Simulation summary

Compound & Space group & Case & Method & Remark & Result \\
\hline
Si$_2$ON$_2$ & Cmc2$_1$, no. 36 & B-for-Si substitution & DD-RSH-CAM & a lower state may be missing; this method missed its lab check on levels & zero phonon line (electron capture at charge 0) 5.92 eV; relaxation energy (electron capture at charge 0) 1.22 eV; mean phonon energy (electron capture at charge 0) 104 meV; lower bound on the Huang Rhys factor (electron capture at charge 0) 11.8; classical barrier to nonradiative capture (electron capture at charge 0) 4.53 eV; emission peak if radiative (electron capture at charge 0) 4.70 eV \\
GaN & - & Sb-for-Ga substitution & DD-RSH-CAM & a charge may not be stable & zero phonon line (hole capture at charge +1) 3.08 eV; relaxation energy (hole capture at charge +1) 0.73 eV; mean phonon energy (hole capture at charge +1) 77 meV; lower bound on the Huang Rhys factor (hole capture at charge +1) 9.5; classical barrier to nonradiative capture (hole capture at charge +1) 1.90 eV; emission peak if radiative (hole capture at charge +1) 2.35 eV \\
Al$_7$BN$_8$ & Cm, no. 8 & O interstitial defect, atomically ordered alloy & DD-RSH-CAM & a lower state may be missing; the guest may have taken a host atom's site; this method missed its lab check on levels & zero phonon line (electron capture at charge +1) 3.48 eV; relaxation energy (electron capture at charge +1) 1.38 eV; mean phonon energy (electron capture at charge +1) 94 meV; lower bound on the Huang Rhys factor (electron capture at charge +1) 14.6; classical barrier to nonradiative capture (electron capture at charge +1) 0.80 eV; emission peak if radiative (electron capture at charge +1) 2.10 eV \\
3R-MoS2 & R3m & interstitial Al & DD-RSH-CAM & a lower state may be missing; a less sure level; this method missed its lab check on levels & zero phonon line (electron capture at charge +2) 0.92 eV; relaxation energy (electron capture at charge +2) 0.03 eV; emission peak if radiative (electron capture at charge +2) 0.90 eV; emission width at 300 K (electron capture at charge +2) 0.09 eV \\
rutile SnO2 & P42/mnm & N on O's site & HSE06 & not checked against measurements & zero phonon line (hole capture at charge -1) 2.48 eV; relaxation energy (hole capture at charge -1) 1.03 eV; mean phonon energy (hole capture at charge -1) 57 meV; lower bound on the Huang Rhys factor (hole capture at charge -1) 18.2; classical barrier to nonradiative capture (hole capture at charge -1) 0.51 eV; emission peak if radiative (hole capture at charge -1) 1.45 eV \\
2H-WSe$_2$ & - & P interstitial defect & HSE06 & a lower state may be missing; this method missed its lab check on levels & zero phonon line (electron capture at charge 0) 1.14 eV; relaxation energy (electron capture at charge 0) 0.08 eV; mean phonon energy (electron capture at charge 0) 31 meV; classical barrier to nonradiative capture (electron capture at charge 0) 3.55 eV; emission peak if radiative (electron capture at charge 0) 1.06 eV; emission width at 300 K (electron capture at charge 0) 0.16 eV \\
BN & F$\bar{4}$3m, no. 216 & Ta-for-B substitution & DD-RSH-CAM & - & zero phonon line (electron capture at charge +2) 3.66 eV; relaxation energy (electron capture at charge +2) 0.51 eV; mean phonon energy (electron capture at charge +2) 132 meV; lower bound on the Huang Rhys factor (electron capture at charge +2) 3.9; classical barrier to nonradiative capture (electron capture at charge +2) 4.89 eV; emission peak if radiative (electron capture at charge +2) 3.16 eV \\
MgAl$_2$O$_4$ spinel & - & Na-for-Mg substitution & DD-RSH-CAM & a lower state may be missing; this method missed its lab check on levels & zero phonon line (electron capture at charge 0) 6.71 eV; relaxation energy (electron capture at charge 0) 1.63 eV; mean phonon energy (electron capture at charge 0) 81 meV; lower bound on the Huang Rhys factor (electron capture at charge 0) 20.1; classical barrier to nonradiative capture (electron capture at charge 0) 3.97 eV; emission peak if radiative (electron capture at charge 0) 5.08 eV \\
cubic SrTiO$_3$ & - & W-for-Sr substitution & r²SCAN with HSE06 band edges + a polaron self-interaction correction & a charge may not be stable & zero phonon line (hole capture at charge +3) 2.58 eV; relaxation energy (hole capture at charge +3) 0.92 eV; mean phonon energy (hole capture at charge +3) 68 meV; lower bound on the Huang Rhys factor (hole capture at charge +3) 13.5; classical barrier to nonradiative capture (hole capture at charge +3) 0.74 eV; emission width at 300 K (hole capture at charge +3) 0.64 eV \\
2H-MoTe2 & P63/mmc & Ru on Mo's site & HSE06 & - & zero phonon line (electron capture at charge +1) 0.80 eV; relaxation energy (electron capture at charge +1) 0.10 eV; mean phonon energy (electron capture at charge +1) 20 meV; lower bound on the Huang Rhys factor (electron capture at charge +1) 5.2; classical barrier to nonradiative capture (electron capture at charge +1) 1.17 eV; emission peak if radiative (electron capture at charge +1) 0.70 eV \\
zinc-blende GeSi & F-43m & interstitial Cr & r²SCAN with HSE06 band edges & a lower state may be missing & zero phonon line (hole capture at charge 0) 0.93 eV \\
rutile TiO$_2$ & P4$_2$/mnm, no. 136 & Mn interstitial defect & DD-RSH-CAM & a lower state may be missing; this method missed its lab check on levels & zero phonon line (electron capture at charge +4) 2.32 eV; relaxation energy (electron capture at charge +4) 1.39 eV; mean phonon energy (electron capture at charge +4) 78 meV; lower bound on the Huang Rhys factor (electron capture at charge +4) 17.8; classical barrier to nonradiative capture (electron capture at charge +4) 0.16 eV; emission peak if radiative (electron capture at charge +4) 0.93 eV \\
Pb$_2$ZrTiO$_6$ & R3m, no. 160 & Mo-for-Pb substitution, at the 3a Wyckoff position with 9 O nearest neighbours, average distance 2.77 Å & r²SCAN with HSE06 band edges & a lower state may be missing & zero phonon line (electron capture at charge +4) 2.03 eV; relaxation energy (electron capture at charge +4) 0.91 eV; mean phonon energy (electron capture at charge +4) 79 meV; classical barrier to nonradiative capture (electron capture at charge +4) 0.35 eV; emission width at 300 K (electron capture at charge +4) 0.66 eV \\
In$_3$AlAs$_4$ & P$\bar{4}$3m, no. 215 & Cr-for-In substitution, atomically ordered alloy & DD-RSH-CAM & this method missed its lab check on levels & zero phonon line (electron capture at charge 0) 0.88 eV \\
β-MoSi$_2$ & - & Se-for-Si substitution & DD-RSH-CAM & an unsure finite-size correction; a charge may not be stable; this method missed its lab check on levels & zero phonon line (electron capture at charge +1) 0.19 eV; relaxation energy (electron capture at charge +1) 0.09 eV \\
AlN & - & Ru-for-Al substitution & HSE06 & - & zero phonon line (electron capture at charge +1) 2.83 eV; relaxation energy (electron capture at charge +1) 0.77 eV; mean phonon energy (electron capture at charge +1) 91 meV; lower bound on the Huang Rhys factor (electron capture at charge +1) 8.5; classical barrier to nonradiative capture (electron capture at charge +1) 1.38 eV; emission peak if radiative (electron capture at charge +1) 2.06 eV \\
GaAl$_7$N$_8$ & Cm, no. 8 & Er-for-Ga substitution, atomically ordered alloy & r²SCAN with HSE06 band edges + a polaron self-interaction correction & - & zero phonon line (electron capture at charge +1) 4.82 eV; relaxation energy (electron capture at charge +1) 0.62 eV; mean phonon energy (electron capture at charge +1) 70 meV; lower bound on the Huang Rhys factor (electron capture at charge +1) 8.9; classical barrier to nonradiative capture (electron capture at charge +1) 7.10 eV; emission width at 300 K (electron capture at charge +1) 0.53 eV \\
cubic In$_2$O$_3$ & - & Co interstitial defect & r²SCAN with HSE06 band edges & a lower state may be missing & zero phonon line (hole capture at charge +1) 2.29 eV; relaxation energy (hole capture at charge +1) 0.74 eV; emission width at 300 K (hole capture at charge +1) 0.52 eV \\
beta-Si$_3$N$_4$ & - & Ga-for-Si substitution & DD-RSH-CAM & this method missed its lab check on levels & zero phonon line (electron capture at charge 0) 5.50 eV; relaxation energy (electron capture at charge 0) 1.01 eV; mean phonon energy (electron capture at charge 0) 85 meV; lower bound on the Huang Rhys factor (electron capture at charge 0) 11.9; classical barrier to nonradiative capture (electron capture at charge 0) 4.99 eV; emission peak if radiative (electron capture at charge 0) 4.49 eV \\
ceria (CeO$_2$) & - & Ta interstitial defect & r²SCAN with HSE06 band edges & a lower state may be missing; an unsure finite-size correction & zero phonon line (hole capture at charge +3) 2.02 eV; relaxation energy (hole capture at charge +3) 0.49 eV; mean phonon energy (hole capture at charge +3) 53 meV; lower bound on the Huang Rhys factor (hole capture at charge +3) 9.3; classical barrier to nonradiative capture (hole capture at charge +3) 1.19 eV; emission width at 300 K (hole capture at charge +3) 0.43 eV \\
4H-SiC & - & Ag-for-Si substitution, 2b site, CN = 4 (C), d$_{avg}$ = 1.89 Å & HSE06 & - & zero phonon line (electron capture at charge 0) 1.68 eV; relaxation energy (electron capture at charge 0) 0.23 eV; mean phonon energy (electron capture at charge 0) 84 meV; lower bound on the Huang Rhys factor (electron capture at charge 0) 2.8; classical barrier to nonradiative capture (electron capture at charge 0) 2.22 eV; emission peak if radiative (electron capture at charge 0) 1.44 eV \\
monoclinic ZrO2 & P21/c & interstitial P & r²SCAN with HSE06 band edges & a lower state may be missing & zero phonon line (electron capture at charge +2) 2.61 eV; relaxation energy (electron capture at charge +2) 1.19 eV; mean phonon energy (electron capture at charge +2) 68 meV; lower bound on the Huang Rhys factor (electron capture at charge +2) 17.7; classical barrier to nonradiative capture (electron capture at charge +2) 0.42 eV; emission width at 300 K (electron capture at charge +2) 0.72 eV \\
GaAs & - & Re-for-Ga substitution & r²SCAN with HSE06 band edges & - & zero phonon line (electron capture at charge +1) 1.09 eV; relaxation energy (electron capture at charge +1) 0.11 eV; mean phonon energy (electron capture at charge +1) 25 meV; lower bound on the Huang Rhys factor (electron capture at charge +1) 4.6; classical barrier to nonradiative capture (electron capture at charge +1) 2.05 eV; emission width at 300 K (electron capture at charge +1) 0.19 eV \\
1T-HfS$_2$ & P$\bar{3}$m1, no. 164 & Ge-for-Hf substitution & r²SCAN+rVV10 with HSE06 band edges & a charge may not be stable & zero phonon line (hole capture at charge -1) 1.11 eV; relaxation energy (hole capture at charge -1) 0.35 eV; mean phonon energy (hole capture at charge -1) 33 meV; lower bound on the Huang Rhys factor (hole capture at charge -1) 10.8; classical barrier to nonradiative capture (hole capture at charge -1) 0.40 eV; emission width at 300 K (hole capture at charge -1) 0.34 eV \\
zinc-blende InP & F-43m & interstitial Ni & HSE06 & a lower state may be missing; this method missed its lab check on levels & zero phonon line (hole capture at charge 0) 1.05 eV; relaxation energy (hole capture at charge 0) 0.23 eV; mean phonon energy (hole capture at charge 0) 22 meV; lower bound on the Huang Rhys factor (hole capture at charge 0) 10.4; classical barrier to nonradiative capture (hole capture at charge 0) 0.72 eV; emission peak if radiative (hole capture at charge 0) 0.82 eV \\
α-GeSe & Pnma, no. 62 & Ta-for-Ge substitution & r²SCAN+rVV10 with HSE06 band edges & - & zero phonon line (electron capture at charge +1) 0.80 eV \\
rhombohedral LiNbO$_3$ & R3c, no. 161 & Ga-for-Li substitution & DD-RSH-CAM & - & zero phonon line (hole capture at charge +1) 5.17 eV; relaxation energy (hole capture at charge +1) 0.85 eV; mean phonon energy (hole capture at charge +1) 94 meV; lower bound on the Huang Rhys factor (hole capture at charge +1) 9.1; classical barrier to nonradiative capture (hole capture at charge +1) 5.48 eV; emission peak if radiative (hole capture at charge +1) 4.32 eV \\
tetragonal PbTiO$_3$ & P4mm, no. 99 & C interstitial defect & r²SCAN with HSE06 band edges & a lower state may be missing & zero phonon line (hole capture at charge 0) 1.86 eV; relaxation energy (hole capture at charge 0) 1.05 eV; mean phonon energy (hole capture at charge 0) 64 meV; classical barrier to nonradiative capture (hole capture at charge 0) 0.16 eV; emission width at 300 K (hole capture at charge 0) 0.66 eV \\
CuAu-ordered GaAlAs2 & P-4m2 & Pb on Ga's site, an ordered alloy & DD-RSH-CAM & this method missed its lab check on levels & zero phonon line (hole capture at charge 0) 1.45 eV; relaxation energy (hole capture at charge 0) 0.19 eV; mean phonon energy (hole capture at charge 0) 29 meV; lower bound on the Huang Rhys factor (hole capture at charge 0) 6.6; classical barrier to nonradiative capture (hole capture at charge 0) 2.09 eV; emission peak if radiative (hole capture at charge 0) 1.26 eV \\
MgO & Fm-3m & interstitial Fe & r²SCAN with HSE06 band edges & a lower state may be missing & zero phonon line (hole capture at charge +1) 3.47 eV; relaxation energy (hole capture at charge +1) 1.57 eV; mean phonon energy (hole capture at charge +1) 60 meV; lower bound on the Huang Rhys factor (hole capture at charge +1) 26.0; classical barrier to nonradiative capture (hole capture at charge +1) 0.58 eV; emission width at 300 K (hole capture at charge +1) 0.80 eV \\
2H-MoSe$_2$ & - & Sn-for-Se substitution & r²SCAN+rVV10 with HSE06 band edges & - & zero phonon line (electron capture at charge 0) 0.75 eV; relaxation energy (electron capture at charge 0) 0.09 eV; mean phonon energy (electron capture at charge 0) 22 meV; lower bound on the Huang Rhys factor (electron capture at charge 0) 4.1; classical barrier to nonradiative capture (electron capture at charge 0) 1.20 eV; emission width at 300 K (electron capture at charge 0) 0.17 eV \\
Dy$_2$O$_3$ & Ia$\bar{3}$, no. 206 & Cu interstitial defect & r²SCAN with HSE06 band edges & a lower state may be missing; the carriers may be the host's own & zero phonon line (electron capture at charge +2) 4.10 eV; relaxation energy (electron capture at charge +2) 1.44 eV; emission width at 300 K (electron capture at charge +2) 0.71 eV \\